| compound | space group | functional | crystal density [g cm⁻³] | ΔE vs. competing phases [meV atom⁻¹] | cohesive energy Ec [eV per atom] | DOS at EF [per eV per atom] |
|---|---|---|---|---|---|---|
| GeNiSc | Pnma | r2SCAN | 6.34 | -63 | 5.04 | 0.43 |